DFT results

Calculations on ordered Hf$_{0.5}$Ti$_{0.5}$N in P-6m2 with PBE yield a lowest optical phonon at the zone centre (negative if imaginary) of 181.2 cm⁻¹.